DFT results

[SevenNet-l3i5 (machine-learned potential)] Sr2AsCl [R-3m]: isotropic shear modulus μ (Hill approximation) = 13.36 GPa, VRH-averaged elastic modulus E = 35.09 GPa, stiffness matrix element C11 = 48.11 GPa, stiffness matrix element C12 = 22.63 GPa, stiffness matrix element C13 = 22.51 GPa, stiffness matrix element C33 = 50.31 GPa
[DFT (PBEsol)] TiZrCa2O6 [C2/m, #12]: isotropic shear modulus μ (Hill approximation) = 92.11 GPa, VRH-averaged elastic modulus E = 235.1 GPa, VRH Poisson's ratio = 0.276, longitudinal acoustic velocity (polycrystalline average) = 8.257 km/s, polycrystalline shear wave velocity = 4.592 km/s
[DFT (PBEsol)] Pb3HgTe4 [Cmmm]: isotropic shear modulus μ (Hill approximation) = 15.69 GPa, VRH-averaged elastic modulus E = 42.30 GPa, VRH Poisson's ratio = 0.348, longitudinal acoustic velocity (polycrystalline average) = 2.782 km/s, polycrystalline shear wave velocity = 1.343 km/s, Debye temperature from elastic wave velocities = 141.8 K
[PET-OMAD-S (machine-learned potential)] RbScTe2 [P63/mmc]: isotropic shear modulus μ (Hill approximation) = 18.45 GPa, VRH-averaged elastic modulus E = 46.32 GPa, stiffness matrix element C11 = 53.15 GPa, stiffness matrix element C12 = 19.50 GPa, stiffness matrix element C13 = 20.40 GPa, stiffness matrix element C33 = 57.64 GPa
[PET-MAD-S 1.6 (machine-learned potential)] Al4GaPAs4 [Imm2, #44]: isotropic shear modulus μ (Hill approximation) = 41.38 GPa, VRH-averaged elastic modulus E = 103.5 GPa, VRH Poisson's ratio = 0.251, Vickers hardness (empirical model) = 6.248 GPa, longitudinal acoustic velocity (polycrystalline average) = 5.746 km/s, polycrystalline shear wave velocity = 3.313 km/s
[PET-OMat-S (machine-learned potential)] FeMn2Pt [P4/mmm]: isotropic shear modulus μ (Hill approximation) = 79.43 GPa, VRH-averaged elastic modulus E = 190.5 GPa, stiffness matrix element C11 = 148.9 GPa, stiffness matrix element C12 = 37.49 GPa, stiffness matrix element C13 = 97.06 GPa, stiffness matrix element C33 = 301.7 GPa
[PET-MAD-S 1.6 (machine-learned potential)] CdLiKS2 [I-4m2, #119]: isotropic shear modulus μ (Hill approximation) = 8.40 GPa, VRH-averaged elastic modulus E = 22.82 GPa, stiffness matrix element C11 = 65.57 GPa, stiffness matrix element C12 = 6.88 GPa, stiffness matrix element C13 = 12.49 GPa, stiffness matrix element C33 = 47.66 GPa
[PET-OMat-S (machine-learned potential)] TiCdCu2S2Se2 [Fmm2, #42]: isotropic shear modulus μ (Hill approximation) = 17.34 GPa, VRH-averaged elastic modulus E = 47.78 GPa, VRH Poisson's ratio = 0.378, longitudinal acoustic velocity (polycrystalline average) = 4.298 km/s, polycrystalline shear wave velocity = 1.904 km/s, Debye temperature from elastic wave velocities = 227.9 K